[r2SCAN] zinc-blende ZnS [F-43m], Cl on the S site neighboring a vacant S site, defect charge of +1: Bader charge of Zn (one atom 4.2 Å from the defect's centre) = 0.97 e, Bader charge of Zn (one atom 4.5 Å from the defect's centre) = 0.88 e, Bader charge of S (mean over 2 atoms 4.9 Å from the defect's centre) = -0.93 e, Bader charge of S (one atom 5.1 Å from the defect's centre) = -0.93 e
[r2SCAN] Zn interstitial in a-Zr₂Al₂O₇, q = +1, average of the lowest-energy sites of the cells (remark: a learned potential made the glass; charge or spin leaves the guest in some cells): Bader charge of Zn = 1.10 e, net spin moment = 1 μB
[r²SCAN on r²SCAN+rVV10 geometries] hydroxylated w-ZnO(0001) with a bridging OH coverage of 5.6 nm⁻², surface Zn atom (bonded to 3 O, and to O of the adsorbate; 1.4 Å below the adsorbate-free surface's top heavy atom) beside the adsorbed product of the step O-GaMe2* + H2O → O-GaMe(OH)* + CH4 (earlier: GaMe3 binds at O-H and loses Me as CH4), areal coverage of 0.92 per square nanometer (remark: the slab has an unscreened polarization field; the product may have lower forms): Bader charge of Zn (ground state) = 1.29 e, Bader charge of Zn (with the core hole, counting its charge) = 1.88 e
[r2SCAN] Zn interstitial in a-Zn₂SiO₄, q = +2, average of the lowest-energy sites of the cells (remark: a learned potential made the glass): Bader charge of Zn = 1.39 e, net spin moment = 0.0 μB
[r2SCAN] ruthenium monosilicide [Pm-3m], vacancy-mediated Zn diffusion, substitutional on the Ru site, paired with V_Ru: Bader charge of Zn (in the lowest state) = 0.34 e, magnetic moment of Zn (in the lowest state) = 0 μB, relaxation volume (in the lowest state) = -3.0 Å³, shortest Zn-Si distance (in the lowest state) = 2.56 Å, shortest Zn-Ru distance (in the lowest state) = 2.86 Å
[r2SCAN] niobium trialuminide [I4/mmm], vacancy-mediated Zn diffusion, substitutional on the Al site, paired with V_Al: Bader charge of Zn (at the transition state) = -0.44 e, magnetic moment of Zn (at the transition state) = 0 μB, relaxation volume (at the transition state) = -0.3 Å³, shortest Zn-Al distance (at the transition state) = 2.56 Å, shortest Zn-Nb distance (at the transition state) = 2.65 Å
[r²SCAN on r²SCAN+rVV10 geometries] amorphous InGaZnO₄ with 6.9 OH groups/nm², surface Zn atom (bonded to 4 O; 2.5 Å below the adsorbate-free surface's top heavy atom) beside the adsorbed product of the step O-HfCl3* + H2O → O-HfCl2(OH)* + HCl (earlier: HfCl4 binds at O-H and loses Cl as HCl), areal coverage of 0.86 per square nanometer (remark: one small patch, and a learned potential made the glass; the surface is metastable, as it has a lower form; the product may have lower forms): Bader charge of Zn (ground state) = 1.30 e, Bader charge of Zn (with the core hole, counting its charge) = 1.90 e
[r2SCAN] zinc-blende ZnSe [F-43m], interstitial Se, charge 0: Bader charge of Zn (mean over 2 atoms 4.6 Å from the defect's centre) = 0.81 e, Bader charge of Zn (mean over 2 atoms 4.7 Å from the defect's centre) = 0.80 e